Bi2Te2Se [Immm] by LDA → heat of formation -0.13 eV/atom; vs lab value: Bi2Te2Se (R-3m): formation enthalpy -112 kJ/mol, or -0.232 eV/atom
Cs2Hg3Zr2S8 [P-1] by r²SCAN+rVV10 (remark: doubtful: it includes the strain energy of another functional's geometry) → heat of formation -1.14 eV/atom
Pt4Pd5Au3 [Cm] by r²SCAN → heat of formation -0.04 eV/atom
Ta2W2Mo [C2/m] by GGA-PBEsol → heat of formation -0.10 eV/atom
Cs2PdBr3Cl [Amm2] by HSE → heat of formation -1.48 eV/atom
Pd4Cu2InSn [Cmmm] by RPA@r²SCAN → heat of formation -0.49 eV/atom
WCo5 [P-62m] by r²SCAN → heat of formation 0.14 eV/atom
Mg3RhCu2 [P-3m1] by GGA-PBEsol → heat of formation -0.19 eV/atom
LaAl2LuO6 [P3m1] by MACE-MPA-0 (machine-learned potential) → heat of formation -3.07 eV/atom
Rb2BaSnI6 [R3] by SG4 (remark: doubtful: it includes the strain energy of another functional's geometry) → heat of formation -1.35 eV/atom
Ag2CuSiS4 [I-4] by LDA → heat of formation -0.42 eV/atom
Cs3FCl2 [P-3m1] by HSE → heat of formation -2.26 eV/atom